Cs₂ZrIBr₅ (I4mm); r2SCAN+rVV10; EFG V_zz (Cs) -1.64 ×10²¹ V/m²; electric field gradient asymmetry η at the cesium nucleus 0.09; abs(C_Q) for Cs 0.136 MHz; highest ν_NQR(Cs) 0.029 MHz; EFG V_zz (Zr) 1.78 ×10²¹ V/m²; electric field gradient asymmetry η at the zirconium nucleus 0.00
vanadium digermanide (VGe₂) (Fddd); r2SCAN meta-GGA; formation energy from the elements -0.09 eV/atom
Cs₂USb₂S₆ (C2/m); r2SCAN+rVV10 shifted to the HSE06 gap; index of refraction for 589 nm light polarized perpendicular to the bc-plane 2.48; refractive index for 589 nm light polarised parallel to the b-axis 3.12; c-axis refractive index at 589 nm 3.34
Sc₃MoAl₈ (R3m); r2SCAN meta-GGA; mean atomic volume 17.0 Å³ per atom
C₁₅H₁₀BrClO₃S (P1̄); r2SCAN+rVV10 shifted to the HSE06 gap; lowest photon energy with direct absorption coefficient α_dir ≥ 1 μm⁻¹ 4.05 eV; calculated absorption onset energy minus bandgap 0.05 eV; lowest photon energy with direct absorption coefficient α_dir ≥ 10 μm⁻¹ 4.32 eV; absorption coefficient at 589 nm from direct transitions 0.00 per μm; ideal solar cell efficiency for a 0.5 μm thick absorber with direct absorption only 0.0 %
K3SrMn2Cl9 (P-3m1); r2SCAN+U+rVV10; electron DOS effective mass 0.79 mₑ; N_C (300 K) 1.8e+19 per cm³; energy offset of the next same-spin conduction band 0.07 eV; hole effective mass m_p* 7.6 mₑ; valence-band density-of-states effective mass 16 mₑ; effective valence band density of states (300 K) 1.5e+21 per cm³
TlPbPSe₄ (Pna2₁); r2SCAN+rVV10; E(VB) − E(VB−1) 0.00 eV
NaBiSi2O6 (C2/c); r2SCAN meta-GGA; average electron effective mass 1.00 mₑ
MgAl₄VO₈ (R3m); r2SCAN+U; modulus of elasticity in shear 104 GPa; Young's modulus E 266 GPa; Poisson's ratio (μ) 0.28; mass density 3.85 g/cm^3; K 201 GPa; universal anisotropy factor A_U 0.51
Mg(ClO₂)₂·6H₂O (P4₂/nmc); r2SCAN+rVV10; mean atomic volume 10.6 Å³ per atom
CsTlCo2Br8 (P-1); HSE06 hybrid DFT; calculated minimum direct band gap 1.71 eV; calculated band gap in the presence of spin-orbit coupling 1.69 eV
RbAg₂BiBr₆ (R3); r2SCAN+rVV10; EFG V_zz (Rb) 2.30 ×10²¹ V/m²; electric field gradient asymmetry η at the rubidium nucleus 0.00; abs(C_Q) for Rb 7.41 MHz; highest ν_NQR(Rb) 3.71 MHz; EFG V_zz (Bi) -2.42 ×10²¹ V/m²; electric field gradient asymmetry η at the bismuth nucleus 0.00
In₂Ti₃S₆ (P1̄); r2SCAN meta-GGA; mean In Bader volume 30.7 Å³; mean Ti Bader volume 9.2 Å³; mean S Bader volume 26.0 Å³
Sc₂Rh₂Al (Immm); r2SCAN meta-GGA (remark: metallic, and in good metals electrons carry most of the heat); B/G ratio 3.41; v_l 5.49 km s⁻¹; transverse sound velocity 2.52 km s⁻¹; v_m 2.84 km s⁻¹; θ_Debye 326 K; minimum lattice thermal conductivity 0.87 W/mK
Tl₂CuI₃ (Pnnm); r2SCAN+rVV10 shifted to the HSE06 gap; index of refraction along a at a wavelength of 589 nm 2.68; refractive index for 589 nm light polarised parallel to the b-axis 2.61; c-axis refractive index at 589 nm 2.61
BaSrNiRh (R3m); r2SCAN+rVV10; imaginary dielectric function ε_2 (interband only) at 3 eV 10; imaginary dielectric function ε_2 (interband only) at 5 eV 3.4
CdPdNpO₆ (P3̄1c); HSE06 hybrid DFT; calculated minimum direct band gap 2.80 eV
Ca₂Ni₃ZnSi₄ (P4̄m2); r2SCAN meta-GGA; mean atomic volume 15.4 Å³ per atom
palladium(IV) chloride (PdCl₄) (C2/c); r2SCAN with spin–orbit coupling; spin splitting of the valence band 0.00 meV; valence-band linear Rashba/Dresselhaus spin-splitting coefficient 0.00 eV Å; conduction-electron spin splitting 0.00 meV; conduction-band spin-splitting constant α 0.00 eV Å
Sc₂Pd₃Ga₂ (C2/m); r2SCAN meta-GGA; bandwidth of hyperbolic dispersion 0.00 eV; mean interband ε″ (800–2500 nm) 42
Gd₂SnS₅ (Pbam); r2SCAN meta-GGA; magnitude of the Gd spin magnetic moment with spin-orbit coupling 6.95 Bohr magnetons
Bi3AlMo2O12 (C2/c); r2SCAN meta-GGA; 6s-projected electron count per Bi site in the occupied bands 1.8; centre of gravity of the occupied Bi 6s states with respect to the top of the valence band -7.85 eV; 6p-projected electron count per Bi site in the occupied bands 1.2; centre of gravity of the occupied Bi 6p states with respect to the top of the valence band -3.83 eV; 3p-projected electron count per Al site in the occupied bands 0.7; centre of gravity of the occupied Al 3p states with respect to the top of the valence band -3.42 eV
CaIrAs (I4₁md); r2SCAN meta-GGA; bandwidth of hyperbolic dispersion 0.00 eV; mean interband ε″ (800–2500 nm) 32
BaPd (Cmcm); r2SCAN meta-GGA; 5p-projected electron count per Ba site in the occupied bands 6.0; centre of gravity of the occupied Ba 5p states with respect to the Fermi energy -13.69 eV; 4d-projected electron count per Pd site in the occupied bands 9.7; centre of gravity of the occupied Pd 4d states with respect to the Fermi energy -2.33 eV